DFT results

* Sr2BiMnS5 (space group Cmc21), at 300 K: r²SCAN κL along a 1.5 W/(m K), lattice thermal conductivity κl in the b direction 0.51 W/(m K), lattice part of the thermal conductivity along c 0.62 W/(m K)
* HgGa4Sb4Te (space group R3m, #160), at 300 K: r2SCAN+rVV10 lattice thermal conductivity 3.2 W/(m K), phonon thermal conductivity of the isotopically pure crystal 3.2 W/(m K), phonon thermal conductivity κph in grains of size 100 nm 2.5 W/(m K), lattice heat diffusivity 2.4 mm²/s, ρc_v 1.34 MJ/(m³ K), anharmonic linewidth/frequency (heat-capacity-weighted, %) 2.9
* CuInMo2O8 (space group C2/c), at 600 K: r²SCAN κL along a 1.7 W/(m K), lattice thermal conductivity κl in the b direction 1.2 W/(m K), lattice part of the thermal conductivity along c 2.7 W/(m K)
* ordered Sr0.375Ca0.625Te (space group R-3m, #166), at 600 K: r2SCAN+rVV10 lattice thermal conductivity 2.8 W/(m K), phonon thermal conductivity of the isotopically pure crystal 2.8 W/(m K), phonon thermal conductivity κph in grains of size 100 nm 2.1 W/(m K), lattice heat diffusivity 2.3 mm²/s, ρc_v 1.22 MJ/(m³ K), anharmonic linewidth/frequency (heat-capacity-weighted, %) 3.3
* ordered Ga0.75Al0.25N (space group Cm, #8), at 600 K: r²SCAN lattice thermal conductivity 56 W/(m K), phonon thermal conductivity of the isotopically pure crystal 57 W/(m K), phonon thermal conductivity κph in grains of size 100 nm 21 W/(m K), lattice heat diffusivity 17 mm²/s, ρc_v 3.33 MJ/(m³ K), anharmonic linewidth/frequency (heat-capacity-weighted, %) 0.74
* RhAsTe (space group P213, #198), at 300 K: r²SCAN lattice thermal conductivity 19 W/(m K), phonon thermal conductivity of the isotopically pure crystal 20 W/(m K), phonon thermal conductivity κph in grains of size 100 nm 10 W/(m K), lattice heat diffusivity 9.9 mm²/s, ρc_v 1.95 MJ/(m³ K), anharmonic linewidth/frequency (heat-capacity-weighted, %) 0.21
* Mg3Ti2O7 (space group Cmc21), at 300 K: r²SCAN lattice thermal conductivity 3.8 W/(m K), phonon thermal conductivity of the isotopically pure crystal 3.8 W/(m K), phonon thermal conductivity κph in grains of size 100 nm 3.1 W/(m K), lattice heat diffusivity 1.2 mm²/s, ρc_v 3.07 MJ/(m³ K), anharmonic linewidth/frequency (heat-capacity-weighted, %) 3.2
* Cs2SiS3 (space group C2/m), at 300 K: r2SCAN+rVV10 κL along a 0.57 W/(m K), lattice thermal conductivity κl in the b direction 0.82 W/(m K), lattice part of the thermal conductivity along c 0.51 W/(m K)
* Ba4ZrAs4 (space group P42/nmc, #137), at 600 K: r2SCAN+rVV10 κL along a 0.74 W/(m K), lattice thermal conductivity κl in the b direction 0.74 W/(m K), lattice part of the thermal conductivity along c 0.70 W/(m K)
* ordered Cd0.5Zn0.5Se (space group R3m, #160), at 300 K: r2SCAN+rVV10 κL along a 5.8 W/(m K), lattice thermal conductivity κl in the b direction 5.8 W/(m K), lattice part of the thermal conductivity along c 5.3 W/(m K)
* TbVO4 (space group I41/amd, #141), at 600 K: r²SCAN κL along a 3.9 W/(m K), lattice thermal conductivity κl in the b direction 3.9 W/(m K), lattice part of the thermal conductivity along c 5.0 W/(m K)
* ZnScGaO4 (space group R3m, #160), at 600 K: r²SCAN κL along a 7.6 W/(m K), lattice thermal conductivity κl in the b direction 7.6 W/(m K), lattice part of the thermal conductivity along c 4.6 W/(m K)